Calculated properties

Y3Cr2N6 [C2/m] by r2SCAN+SOC => orbital moments (spins along [0.54 0 1], Cr) -0.023 μB
orthorhombic Bi2Ca2Mg [Cmc2_1], p-type transport by HSE06+SOC => Seebeck coefficient at 900 K (doping 1e+18 per cm³) 0 μV/K
tetragonal AlIr2V [P4/mmm] by r²SCAN => field gradient Vzz (Ir) 15.9 ×10²¹ V/m², field gradient's asymmetry (Ir) 0.01, quadrupole coupling size (Ir) 313 MHz, highest NQR line (Ir) 156 MHz
Cs2Li2ZnF6 [R-3m] by r²SCAN => field gradient Vzz (Li) 0.40 ×10²¹ V/m²